{"formula": "bond scission in a free Co(PF3)2 molecule to form Co(PF3) and PF3", "xc": "r²SCAN-D4//ωB97X-D3(BJ)", "remark": "not checked against measurements; the double hybrid and the other functionals disagree", "bond cleavage energy at 0 K [eV]": 1.68}
{"formula": "BCl(PH3) → B(PH3) + Cl (gas phase)", "xc": "ωB97M-V//ωB97X-D3(BJ)", "remark": "not checked against measurements; a ground state's spin is unsure; the neutral has a lower form", "bond cleavage energy at 0 K [eV]": 4.97}
{"formula": "the gas-phase dissociation BF2Br → BFBr + F", "xc": "CCSD(T)//ωB97X-D3(BJ)", "remark": "not checked against measurements", "bond cleavage energy at 0 K [eV]": 7.17}
{"formula": "bond scission in a free Fe(CO)3(NH3) molecule to form Fe(CO)2(NH3) and CO", "xc": "PBE0-D3(BJ)//ωB97X-D3(BJ)", "remark": "not checked against measurements", "bond cleavage energy at 0 K [eV]": 1.57}